Computed values

Q: What does DFT (r2SCAN) give for slip by 1/2[11-1] on the (112) plane in RuTi (space group Pm-3m)?
A: The magnitude of the slip vector is 2.655 Å.

Q: What does HSE06 on r²SCAN geometries give for an O atom (bonded to 3 In; 2.87 Å from the defect) at interstitial H (charge -1; as H on metal; nearest metals Ga at 1.7 Å, Zn at 1.8 Å, Ga at 2.9 Å, Zn at 2.9 Å and Ga at 3.2 Å) in amorphous-phase InGaZnO4 (remark: such values missed their lab check; a learned potential made the glass; usually not the lowest form at this charge)?
A: The electric quadrupole coupling constant C_Q of the O-17 nucleus is 5.16 MHz.